Computed values

hexafluoroacetylacetone (enol) adsorbed on a free sheet of graphene, coverage 0.77 × 10¹⁴ cm⁻², molecular state by r2SCAN+rVV10 => shortest nonbonded distance from adsorbate F to surface C 3.04 Å